First-principles data

## RbLuHfO<sub>4</sub> [Pmc2<sub>1</sub>], compare: mixture
RPBE against the same mixture results
energy above the competing-phase mixture (RPBE): 49 meV atom⁻¹